Computed values

- Au3TaTe4 (P-43m), temperature: 300, bands: hse06, carriers: electrons, doping: 19: perturbation theory (r2SCAN) ion-clamped dielectric constant passed to AMSET 9.2
- Sr2MgTeO6 (I4/m): HSE06 calculated bandgap 4.6 eV
- CuSiPS (Pmn21): r2SCAN calculated bandgap 0.5 eV
- RbHIBr (R3m): r2SCANh net magnetization 0.0 μB/atom
- GaSbO4 (I41md): r2SCAN+rVV10 volume per atom 11 Å^3/atom
- LaPdCd2 (Cmcm): r2SCAN net magnetization 0.0 μB/atom
- Mg2Ga2Al (P4/mbm), wavelength: 250, thickness: 10: PBEsol, from the optical spectrum intraband plasma energy ħω_p 7.70 eV
- alpha-quartz-type AlPO4: r2SCAN net magnetization 0.0 μB/atom
- NbAs2S2 (P3m1): r2SCAN+D3 volume per atom 21 Å^3/atom
- Ag2MgF4 (I4/mmm): r2SCAN enthalpy of formation -2.3 eV per atom
- Na3AsS4 (I-43m): r2SCAN r2SCAN high-frequency relative permittivity 4.22
- Li2Cd2In (P4/mbm): r2SCAN net magnetization 0.0 μB/atom
- KSmTe2 (R-3m): DD-RSH-CAM (remark: 4f levels left out) calculated bandgap 2.2 eV
- CaGaBr (P4/nmm): r2SCAN+rVV10 D_calc 4.17 g/cc, atomisation energy per atom 3.49 eV per atom, density of states at the Fermi level 0.395 per eV per atom
- ErScO3 (R-3): HSE06 (remark: 4f levels left out) calculated bandgap 6.3 eV
- FrUTaO6 (P21), temperature: 300: r2SCAN lattice thermal conductivity along the most conductive direction at room temperature (BTE, r2SCAN) 1.50 W/(m·K), isotope-pure κ_ph at room temperature, averaged over directions (BTE, r2SCAN) 1.45 W/(m·K), τ_4ph⁻¹/τ_tot⁻¹ for heat-carrying modes (r2SCAN-BTE, T = 300 K) 11 %, mean free path above which phonons carry half of the heat at room temperature (Boltzmann transport, r²SCAN) 4.6 nm, phononic thermal conductivity κ_ph parallel to the crystallographic a axis at room temperature from the BTE at the r2SCAN level 1.44 W/(m·K), κ_L along b at room temperature (r2SCAN, phonon BTE) 1.50 W/(m·K)